Simulation summary

diamond cubic elemental silicon (space group Fd-3m), indium–nickel complex (In_{Si}–Ni_{i}), in its lowest form at each charge / HSE06 / transition level above the valence band top at a hydrostatic volume change of -1.5% (+1/0) 0.127 eV / transition level above the valence band top at a hydrostatic volume change of +1.5% (+1/0) 0.119 eV / transition level above the valence band top at -2% biaxial strain in the (001) plane in the most favourable orientation (+1/0) 0.130 eV / transition level above the valence band top at +2% biaxial strain in the (001) plane in the most favourable orientation (+1/0) 0.009 eV / transition level above the valence band top at -1% strain under uniaxial stress along [110] in the most favourable orientation (+1/0) 0.121 eV / transition level above the valence band top at +1% strain under uniaxial stress along [110] in the most favourable orientation (+1/0) 0.109 eV